Computed values

Formula, Space group, Case, Theory, Result
Hf2NbSe2Te4, P3m1, "+4.5% biaxial strain in the (0001) plane, other dimensions held", MN12-SX, theoretical bandgap 0.00 eV
La1 O4 Zn3, "Pm-3n, No. 223", -, HSE12s, V/N 12.5 Å³/atom
Hg2 Mg2 S3 Se1, "Cmm2, No. 35", -, MACE-MPA-0 (machine-learned potential), bulk elastic modulus 48 GPa
PbSnZn2Te4, R3m, -, DFT-PBEsol, lattice parameter a 4.215 Å; c lattice constant 42.22 Å; volumetric mass density 7.417 g/cc; mean nearest-neighbour distance 2.961 Å